DFT results

## bare Mo(110), surface Mo atom (bonded to 10 Mo, and to N of the adsorbate; level with the adsorbate-free surface's top heavy atom) beside reacted trisilylamine (split into H7NSi3 (on Mo) and 2 × H (on Mo)), coverage 0.89 per nm²
r2SCAN ΔSCF on r2SCAN+rVV10 geometries results
remark: its lab check passed, but had no case like this; other products may be lower
Mo 3d5/2 core-level binding energy relative to EF (calibrated against one experimental peak): 227.79 eV
ΔBE(Mo 3d5/2) vs. the substrate peak: -0.11 eV
Mo 3d5/2 XPS shift due to initial-state effects, measured from the substrate's own peak: 0.01 eV
final-state term of ΔEB(Mo 3d5/2) relative to the substrate peak: -0.12 eV